Within HSE12, a B dopant on a C site in Hf3AlCN in P-3m1 (1 in every 8 substituted) (remark: doubtful: the average over energy may be far from the value at the Fermi level itself, and can even change the other way) is found to have an electronic density of states near the Fermi level (within about 0.4 eV) of 0.266 states/eV per atom.